First-principles data

melt-quenched amorphous InGaZnO4 (quench rate 3 K/ps), O atom (bonded to 2 In, 1 Ga and 1 Zn; 2.45 Å from the defect) at an O vacancy (charge +2; the missing O was bonded to 2 In and 2 Ga; nearest metals Ga at 2.0 Å, Ga at 2.3 Å, In at 2.5 Å, In at 2.5 Å and Ga at 3.0 Å)
functional: r2SCAN
remark: such values missed their lab check; a learned potential made the glass
quadrupole coupling C_Q of ¹⁷O: 2.40 MHz
field-gradient asymmetry η: 0.22